At the DD-r2SCAN level, the complex formed by an yttrium dopant on a zirconium site and a chlorine dopant on an oxygen site in baddeleyite (O2Zr) (in its lowest form at each charge) (remark: the supercell may bias an open shell's anisotropy; unreliable, as a carrier is only weakly bound; not checked against measurements) shows a lowest principal value of the elastic dipole (positive if it expands the crystal) (charge -1, Fermi level at the valence band top) of 6.9 eV, a middle principal value of the elastic dipole (positive if it expands the crystal) (charge -1, Fermi level at the valence band top) of 17.5 eV and a highest principal value of the elastic dipole (positive if it expands the crystal) (charge -1, Fermi level at the valence band top) of 28.4 eV.
According to DD-r2SCAN, the complex formed by a fluorine dopant on an oxygen site and an aluminum dopant on an yttrium site in cubic O3Y2 (space group Ia-3, #206) (in its lowest form at each charge) (remark: not checked against measurements) has a lowest principal value of the elastic dipole (positive if it expands the crystal) (charge +1, Fermi level at the valence band top) of -14.5 eV, a middle principal value of the elastic dipole (positive if it expands the crystal) (charge +1, Fermi level at the valence band top) of -13.9 eV and a highest principal value of the elastic dipole (positive if it expands the crystal) (charge +1, Fermi level at the valence band top) of -10.4 eV.
At the DD-r2SCAN level, the complex formed by a substitutional platinum impurity and a substitutional arsenic impurity in diamond cubic Si (space group Fd-3m, #227) (in its lowest form at each charge) shows a lowest principal value of the elastic dipole (positive if it expands the crystal) (charge 0) of -8.0 eV, a middle principal value of the elastic dipole (positive if it expands the crystal) (charge 0) of -0.4 eV and a highest principal value of the elastic dipole (positive if it expands the crystal) (charge 0) of 9.3 eV.
At the r2SCAN meta-GGA level, a tantalum interstitial in hexagonal La2O3 (in the lowest form on its migration path) (remark: a rival form or path lies close; the supercell may bias an open shell's anisotropy; not checked against measurements) shows a lowest principal value of the elastic dipole (positive if it expands the crystal) (charge +2, Fermi level at the valence band top) of 3.8 eV, a middle principal value of the elastic dipole (positive if it expands the crystal) (charge +2, Fermi level at the valence band top) of 3.8 eV and a highest principal value of the elastic dipole (positive if it expands the crystal) (charge +2, Fermi level at the valence band top) of 18.1 eV.
At the DFT (PBEsol) level, a ruthenium interstitial in theta-Al2O3 (in the lowest form on its migration path) (remark: the supercell may bias an open shell's anisotropy; not checked against measurements) shows a lowest principal value of the elastic dipole (positive if it expands the crystal) (charge +1, Fermi level at the valence band top) of 4.0 eV, a middle principal value of the elastic dipole (positive if it expands the crystal) (charge +1, Fermi level at the valence band top) of 18.3 eV and a highest principal value of the elastic dipole (positive if it expands the crystal) (charge +1, Fermi level at the valence band top) of 27.9 eV.
At the HSE06 hybrid DFT level, the complex formed by a magnesium dopant on a silicon site and a boron dopant on a silicon site in quartz (O2Si) (space group P3221, #154) (in its lowest form at each charge) (remark: not checked against measurements) shows a lowest principal value of the elastic dipole (positive if it expands the crystal) (charge -1, Fermi level at the valence band top) of -4.9 eV, a middle principal value of the elastic dipole (positive if it expands the crystal) (charge -1, Fermi level at the valence band top) of 5.4 eV and a highest principal value of the elastic dipole (positive if it expands the crystal) (charge -1, Fermi level at the valence band top) of 10.1 eV.
At the HSE06 hybrid DFT level, a sulfur interstitial in zincblende CSi (in the lowest form on its migration path) (remark: depends on the cell's size; not checked against measurements) shows a lowest principal value of the elastic dipole (positive if it expands the crystal) (charge 0) of 9.2 eV, a middle principal value of the elastic dipole (positive if it expands the crystal) (charge 0) of 16.3 eV and a highest principal value of the elastic dipole (positive if it expands the crystal) (charge 0) of 52.4 eV.
According to HSE06 hybrid DFT, a tungsten interstitial in monoclinic HfO2 (in its lowest form at each charge) (remark: not checked against measurements) has a lowest principal value of the elastic dipole (positive if it expands the crystal) (charge +2, Fermi level at the valence band top) of 8.8 eV, a middle principal value of the elastic dipole (positive if it expands the crystal) (charge +2, Fermi level at the valence band top) of 21.8 eV and a highest principal value of the elastic dipole (positive if it expands the crystal) (charge +2, Fermi level at the valence band top) of 22.8 eV.